crystal  symmetry  case  method  remark  result
orthorhombic B3CoMo3(0 0 1) slab  Cmcm, no. 63  terminated by half a plane of Co over MoB  r²SCAN  -  outward relaxation of surface Co atoms relative to the slab center -0.20 Å
monoclinic BiSb3Te6  Cm, no. 8  interstitial Te, at the chemical potential limit most favorable to the defect  r²SCAN+rVV10 with HSE06 band edges  further charges may be stable  formation energy with the Fermi level at midgap 2.53 eV
stannite Cu2ZnGeSe4  I-42m  N on Se's site  r²SCAN with HSE06 band edges  further charges may be stable  unpaired-electron count n_unp at a net charge of 0 1; unpaired-electron count n_unp at a net charge of -1 0.00
triclinic B10Ba2O17  P-1, no. 2  neutral vacant B site, Wyckoff position 2i (0.25, 0.11, 0.7), B-rich limit  r²SCAN  -  formation energy before relaxation 11.22 eV; ΔM_tot 1 Bohr magnetons